{"formula": "In3Ga2Sb5", "sg": "#160", "xc": "PET-OMAD-S (machine-learned potential)", "volume [A^3/atom]": 32.2}